First-principles data

Q: What does ωB97X-D3(BJ) give for gaseous CaCl (name: calcium monochloride)?
A: The Ca-Cl distance is 2.428 Å.